Simulation summary

[r2SCAN+rVV10] amorphous Si3N4 model with F and NH, rearranged, after 5.2 N per square nanometre were each replaced by 3 F, 1.16 nm² cell (remark: a rebuilt layer, which a real surface needn't reach; one patch of a glass that a learned potential made): CBM of the slab's upper half vs. vacuum = -1.99 eV